DFT results

GGA-PBEsol run on CoRh in I41/amd, #141, (100) facet, 3.6 Å thick film finished: workfunction = 4.85 eV
HISS run on CoNiCu2 in R-3m, (11-20) surface, 4.9 Å film (remark: doubtful: the cells may be in different spin or electronic states, so their differences needn't come from the stated change) finished: workfunction = 4.34 eV
GGA-PBEsol run on HfMo2Nb6, (001) film, roughly 9 angstroms thick, using the ordered phase's crystallographic axes, outermost niobium atoms replaced by tantalum finished: workfunction = 3.80 eV
GGA-PBEsol run on MgPSe3, Si substituting for P in a sheet, 12.5% Si (remark: doubtful) finished: workfunction = 6.13 eV
r2SCAN meta-GGA run on AuInScZn in F-43m, #216, (110) facet, 11.7 Å thick film finished: workfunction = 4.29 eV
r2SCAN meta-GGA run on Ag2In2Sn in P4/mbm, #127, (100) facet, 8.2 Å thick film finished: workfunction = 4.30 eV
HSE12+SOC run on HfMoZnZr in P4mm, #99, (110) facet, 11.9 Å thick film finished: workfunction = 4.32 eV
r2SCAN meta-GGA run on Y2IrSi2 in P4/mbm, (100) surface, 6.4 Å film finished: workfunction = 3.41 eV
r2SCAN+SOC run on Mo6NbV2W3 in Cmmm, #65, (010) facet, 14.0 Å thick film finished: workfunction = 4.18 eV
HISS run on AgCuNiSn in R-3m, #166, (10-10) facet, 3.8 Å thick film finished: workfunction = 3.99 eV
HSE06 hybrid DFT run on Te4Ti5 in I4/m, #87, (110) facet, 21.4 Å thick film finished: workfunction = 3.80 eV
rev-vdW-DF2 run on BaPdZn2 in R3m, #160, (11-20) facet, 6.6 Å thick film finished: workfunction = 3.09 eV
HSE06 hybrid DFT run on Mo2Ta3W in P4/mmm, #123, (101) facet, 12.1 Å thick film finished: workfunction = 3.80 eV
HSE06 hybrid DFT run on AgAl2Au2Sr, (11-20) film, thickness ≈ 9 Å, Li substituted for the outermost Ag finished: workfunction = 3.81 eV
r2SCAN+D3(BJ)-ATM run on AuGaZr in Pnma, #62, (010) facet, 8.0 Å thick film finished: workfunction = 4.25 eV
r2SCAN meta-GGA run on AlBa2 in P-62m, #189, (10-10) facet, 22.7 Å thick film finished: workfunction = 2.03 eV